Simulation summary

1. AlSiTe3 [P-31m], holes: HSE06 + spin-orbit coupling Seebeck coefficient S at T = 600 K and doping concentration 1e+18 cm⁻³ 603 μV/K, Seebeck coefficient S at T = 600 K and doping concentration 1e+19 cm⁻³ 409 μV/K, Seebeck coefficient S at T = 600 K and doping concentration 1e+20 cm⁻³ 242 μV/K, Seebeck coefficient S at T = 600 K and doping concentration 1e+21 cm⁻³ 126 μV/K
2. Au2CaF12 [C2], hole transport: HSE06 + spin-orbit coupling (remark: The holes are so heavy that they may hop rather than move in bands, which the calculation assumes) Seebeck coefficient S at T = 600 K and doping concentration 1e+18 cm⁻³ 861 μV/K, Seebeck coefficient S at T = 600 K and doping concentration 1e+19 cm⁻³ 663 μV/K, Seebeck coefficient S at T = 600 K and doping concentration 1e+20 cm⁻³ 464 μV/K, Seebeck coefficient S at T = 600 K and doping concentration 1e+21 cm⁻³ 263 μV/K
3. Ti2La2O5S2 [I4/mmm], hole transport: HSE06 + spin-orbit coupling Seebeck coefficient S at T = 600 K and doping concentration 1e+18 cm⁻³ 581 μV/K, Seebeck coefficient S at T = 600 K and doping concentration 1e+19 cm⁻³ 384 μV/K, Seebeck coefficient S at T = 600 K and doping concentration 1e+20 cm⁻³ 200 μV/K, Seebeck coefficient S at T = 600 K and doping concentration 1e+21 cm⁻³ 99 μV/K
4. ordered Ga0.75Al0.25P [I-42m], electrons in the conduction band: HSE06 + spin-orbit coupling Seebeck coefficient S at T = 600 K and doping concentration 1e+18 cm⁻³ -604 μV/K, Seebeck coefficient S at T = 600 K and doping concentration 1e+19 cm⁻³ -406 μV/K, Seebeck coefficient S at T = 600 K and doping concentration 1e+20 cm⁻³ -216 μV/K, Seebeck coefficient S at T = 600 K and doping concentration 1e+21 cm⁻³ -79 μV/K